Calculated properties

[HSE06@PBE] AlIn₂P₃ [Imm2], using the In₂AlAs₃ cell parameters: computed minimum direct band gap = 1.362 eV